DFT results

formula, symmetry, system, functional, remark, log10 of the chlorine solubility (atoms per host atom) at 100 °C, log10 of the chlorine solubility (atoms per host atom) at 400 °C, log10 of the chlorine solubility (atoms per host atom) at 800 °C
hexagonal HfB2 (hafnium diboride), P6/mmm, "Cl_i, p(Cl2) = 1 bar, compound formation neglected", r2SCAN, not checked against measurements, -172.3, -97.8, -63.2
Au, Fm-3m, "Cl trapped at a vacancy, vacancies in equilibrium, under 1 bar each of HCl and H2, if no compound forms", PBEsol on rescaled r²SCAN geometries, not checked against measurements, -32.3, -19.8, -13.9
hexagonal TaSi2 (tantalum disilicide), P6_222, "Cl_i, HCl/H2 atmosphere at 1 bar per gas, in the absence of compound formation", PBEsol on rescaled r²SCAN geometries, not checked against measurements, -102.4, -59.0, -38.8
NbB2, P6/mmm, "interstitial Cl, under 1 bar each of HCl and H2, if no compound forms", RPBE on rescaled r²SCAN geometries, "not checked against measurements; the real crystal is probably full of vacancies, unlike this ideal one; the small cell strains the interstitial, raising its energy", -170.3, -96.9, -62.7
hexagonal NbN (niobium nitride), P-6m2, "Cl_i, Cl on the N site with the host atom pushed off it, p(HCl) = p(H2) = 1 bar, assuming no compound formation", r²SCAN+rVV10 on rescaled r²SCAN geometries, "not checked against measurements; the small cell strains the interstitial, raising its energy", -126.0, -72.1, -47.0
tetragonal NbAl3 (niobium trialuminide), I4/mmm, "Cl_i, HCl/H2 atmosphere at 1 bar per gas, in the absence of compound formation", r2SCAN, not checked against measurements, -88.0, -50.8, -33.4